Zr_i in a-SiN:H ([H] = 20 at.%) (charge +1 e, most stable site in each amorphous cell, cell-averaged) was studied in r²SCAN (remark: the glass is a bond-switching model; the guest binds to a flaw of the glass in some cells), where its net atomic charge of Zr from Bader analysis equals 2.00 e and its total magnetic moment equals 1 μB.